Computed values

| Formula | System | Method | Calculated widest band gap in the vicinity of the Fermi level [eV] | Calculated occupied-unoccupied gap [eV] |
|---|---|---|---|---|
| chalcopyrite magnesium germanium diarsenide | Bi atom occupying an As lattice site (Bi_{As}), on 1 of 16 sublattice sites | HSE12s | 1.374 | 1.374 |